* scandium tantalate (ScTaO4) (I-4m2): r2SCAN meta-GGA lowest optical phonon at the zone centre (negative if imaginary) 107.0 cm⁻¹, mean lattice thermal conductivity at 300 K 13.47 W/(m K), lattice thermal conductivity across the c axis at 300 K 17.90 W/(m K), mean lattice thermal conductivity at 300 K with a single isotope of each element 13.48 W/(m K)
* Mg2PdO4 (Cmmm): AM05 volume 11.0 Å³ per atom
* ordered Mg0.75Zn0.25Se (P-43m): GLLB-SC calculated band gap 3.96 eV
* AgCu5 (P4/mmm), at a pressure of 20 GPa: EAM (force field) (remark: without LO-TO splitting) highest zone-center phonon frequency 315 cm⁻¹
* MgInBr2Cl (P4/mmm), +1% uniaxial strain along [110]: revM11 calculated band gap 8.31 eV
* CsIn4I5 (I4/m): WC (remark: doubtful: it includes the strain energy of another functional's geometry) formation energy -0.73 eV per atom
* B2Al4N5P (P3m1): PET-OMat-S (machine-learned potential) lowest optical phonon at the zone centre (negative if imaginary) -50.21 cm⁻¹
* AsCl2Br (P1): rVV10 (remark: doubtful: it relaxed to a cell whose proportions differ from the given one's by over 8%; without LO-TO splitting) highest zone-center phonon frequency 316 cm⁻¹
* CdHgVO4 (Cm): r2SCAN meta-GGA lowest optical phonon at the zone centre (negative if imaginary) 74.24 cm⁻¹
* NbMoSe3Te (P3m1): PBEsol+SOC density of states within about 0.2 eV of the Fermi level 0.508 states/eV per atom
* HfSeH2 (Pmn21): GGA-PBEsol (remark: without LO-TO splitting) highest zone-center phonon frequency 1409 cm⁻¹
* Nb5WSn2 (P-4m2): r2SCAN+SOC volume 18.3 Å³ per atom
* ordered BeS0.2Te0.8 (R3m): MS1 hole mass (harmonic mean over directions) 0.332 m_e
* LaYPt2 (Amm2), +1.6% isotropic strain within the (001) plane: HISS calculated band gap 0.00 eV
* IrGe (P213): r2SCAN meta-GGA (remark: without LO-TO splitting) highest zone-center phonon frequency 221 cm⁻¹
* Rh3Ag2Sb (P-3m1), biaxially strained by +2.4% in the (0001) plane, cell otherwise fixed: optB86b-vdW density of states within about 0.2 eV of the Fermi level 0.973 states/eV per atom
* RuNi3Si8 (Pm-3m): MACE-MPA-0 (machine-learned potential) bulk modulus 164 GPa
* Cu3Sn (Pm-3m): mBEEF density of states within about 0.2 eV of the Fermi level 0.272 states/eV per atom, mean Fermi velocity 11.13 10⁵ m/s
* B2 cobalt monosilicide: MVS net magnetic moment 0.37 μB per atom
* Mg4PdAl (I422): BLYP+SOC formation energy -0.38 eV per atom
* TiPtS3Se (P3m1), -1.6% biaxial strain in the (0001) plane: r2SCAN+D3(BJ) energy relative to the unstrained cell 5.778 meV/atom, mean in-plane stress, positive in tension -2.953 GPa
* ordered Na1.25Li0.75S (Pm): HSE06 hybrid DFT calculated band gap 3.65 eV
* GaAlAsSb (P3m1): r2SCAN meta-GGA formation energy -0.36 eV per atom
* Ca3SeC3 (P-6m2), -1.5% uniaxial strain parallel to [0001]: HSE06 hybrid DFT lowest optical phonon at the zone centre (negative if imaginary) 88.94 cm⁻¹